DFT results

K3Cr2P3S12 (P2_1/c, monoclinic); B3LYP (remark: it relaxed far from the starting structure; in its own antiferromagnetic order); net magnetization: 0.00 μB/atom
layered perovskite distrontium ruthenate (I4/mmm, tetragonal); r2SCAN0 (remark: in its own antiferromagnetic order); net magnetization: 0.00 μB/atom
Tm-Pt compound TmPt3 (Pm-3m, cubic); OFR2 (remark: 4f moments left out); net magnetization: 0.00 μB/atom
beta-dimolybdenum nitride; AM05; net magnetization: 0.00 μB/atom
iron chromite (Fd-3m, cubic); PBE+D3 (remark: D3 may have made this false); net magnetization: 0.14 μB/atom [experiment: saturation moment per atom 0.12 μB (spinel, 4 K)]
cerium tetraboride (P4/mbm, tetragonal); revPBE+D3; net magnetization: 0.00 μB/atom
Na2Ti2As2O (I4/mmm, tetragonal); r2SCAN0; net magnetization: 0.29 μB/atom
cobalt chromite spinel; HSEsol; net magnetization: 0.43 μB/atom [experiment: saturation moment per atom 0.0257 μB (spinel)]
MoPt2-type VPt2; SCAN (remark: in its own antiferromagnetic order); net magnetization: 0.00 μB/atom
spinel magnesium chromite; r2SCAN+D3 (remark: in its own antiferromagnetic order); net magnetization: 0.00 μB/atom
C15 LaRu2 (Fd-3m, cubic); HSEsol; net magnetization: 0.15 μB/atom
filled skutterudite CeFe4P12 (Im-3); HSE06+D3; net magnetization: 0.00 μB/atom
HgCr2Se4 (Fd-3m); LDA; net magnetization: 0.85 μB/atom [experiment: saturation moment per atom 0.806 μB (spinel)]
orthorhombic neodymium orthoferrite; r2SCAN+rVV10 (remark: in its own antiferromagnetic order; 4f moments left out); net magnetization: 0.00 μB/atom
W18O49 (P2/m); r2SCAN+rVV10; net magnetization: 0.00 μB/atom
Gd-Al compound GdAl2 (Fd-3m, cubic); AM05; net magnetization: 2.45 μB/atom [experiment: saturation moment per atom 2.37 μB]